Simulation summary

## Hf (No. 194), stretched along [10$\bar{1}$0], otherwise unconstrained
DFT (r2SCAN) results
remark: past the first instability in r2SCAN
lateral strain normal to both the tensile axis and [$\bar{1}$2$\bar{1}$0] at 22.5% elongation: -10.0 %
lateral strain normal to both the tensile axis and [$\bar{1}$2$\bar{1}$0] at 25% elongation: -11.5 %
lateral strain normal to both the tensile axis and [$\bar{1}$2$\bar{1}$0] at 27.5% elongation: -13.1 %

## WC (No. 187), WC prototype, tensile loading in the [0001] direction at fixed hydrostatic pressure P = 4 GPa, other stresses relaxed, stress and strain referenced to equilibrium at P
DFT (r2SCAN) results
remark: past the first instability in r2SCAN
ε$_{trans}$ along [2$\bar{1}$$\bar{1}$0] at ε$_{axial}$ = +30%: -4.5 %
ε$_{trans}$ along [2$\bar{1}$$\bar{1}$0] at ε$_{axial}$ = +32.5%: -4.9 %
ε$_{trans}$ along [2$\bar{1}$$\bar{1}$0] at ε$_{axial}$ = +35%: -5.4 %

## W (No. 229), periodically ordered alloy containing 1 Au_W per 16 W lattice sites, W$_{15}$Au (Pm-3m), neutral cell, [100] uniaxial tension with lateral and shear stresses relaxed
DFT (r2SCAN) results
ε$_{trans}$ along [010] at ε$_{axial}$ = +1%: -0.3 %
ε$_{trans}$ along [010] at ε$_{axial}$ = +2.5%: -0.8 %
ε$_{trans}$ along [010] at ε$_{axial}$ = +5%: -1.5 %
ε$_{trans}$ along [010] at ε$_{axial}$ = +7.5%: -2.3 %
ε$_{trans}$ along [010] at ε$_{axial}$ = +10%: -3.2 %
ε$_{trans}$ along [010] at ε$_{axial}$ = +12.5%: -4.1 %

## GeTe (No. 160), polar rhombohedral structure, uniaxial tension along [2$\bar{1}$$\bar{1}$0], other stresses relaxed
DFT (r2SCAN) results
ε$_{trans}$ along [01$\bar{1}$0] at ε$_{axial}$ = +1%: -0.3 %
ε$_{trans}$ along [01$\bar{1}$0] at ε$_{axial}$ = +2.5%: -0.6 %

## V (No. 229), stretched along [100], otherwise unconstrained
DFT (r2SCAN) results
remark: past the first instability in r2SCAN
ε$_{trans}$ along [010] at ε$_{axial}$ = +20%: -6.1 %

## TiN (No. 225), periodically ordered alloy containing 1 Si_N per 8 N lattice sites, neutral Ti8N7Si cell of symmetry Fm-3m, in tension along [100], other stresses relaxed
DFT (r2SCAN) results
lateral strain normal to both the tensile axis and [010] at 1% elongation: -0.2 %
lateral strain normal to both the tensile axis and [010] at 2.5% elongation: -0.4 %
lateral strain normal to both the tensile axis and [010] at 5% elongation: -0.8 %
lateral strain normal to both the tensile axis and [010] at 7.5% elongation: -1.2 %
lateral strain normal to both the tensile axis and [010] at 10% elongation: -1.5 %
lateral strain normal to both the tensile axis and [010] at 12.5% elongation: -1.9 %

## GaSb (F-43m), in tension along [111], other stresses relaxed
DFT (r2SCAN) results
remark: past the first instability in r2SCAN
lateral strain normal to both the tensile axis and [1$\bar{1}$0] at 15% elongation: -1.4 %
lateral strain normal to both the tensile axis and [1$\bar{1}$0] at 16% elongation: -1.4 %
lateral strain normal to both the tensile axis and [1$\bar{1}$0] at 17.5% elongation: -1.4 %
lateral strain normal to both the tensile axis and [1$\bar{1}$0] at 20% elongation: -1.3 %

## Sb$_{2}$Te$_{3}$ (No. 166), tetradymite structure, tensile loading in the [2$\bar{1}$$\bar{1}$0] direction, all other stress components relaxed to zero
r2SCAN+rVV10 results
lateral strain normal to both the tensile axis and [01$\bar{1}$0] at 1% elongation: -0.4 %
lateral strain normal to both the tensile axis and [01$\bar{1}$0] at 2.5% elongation: -1.0 %
lateral strain normal to both the tensile axis and [01$\bar{1}$0] at 5% elongation: -2.2 %

## Ga2O3 (R-3c), corundum-type structure, in tension along [0001], other stresses relaxed
DFT (r2SCAN) results
ε$_{trans}$ along [2$\bar{1}$$\bar{1}$0] at ε$_{axial}$ = +1%: -0.2 %
ε$_{trans}$ along [2$\bar{1}$$\bar{1}$0] at ε$_{axial}$ = +2.5%: -0.6 %
ε$_{trans}$ along [2$\bar{1}$$\bar{1}$0] at ε$_{axial}$ = +5%: -1.1 %
ε$_{trans}$ along [2$\bar{1}$$\bar{1}$0] at ε$_{axial}$ = +7.5%: -1.5 %
ε$_{trans}$ along [2$\bar{1}$$\bar{1}$0] at ε$_{axial}$ = +10%: -1.9 %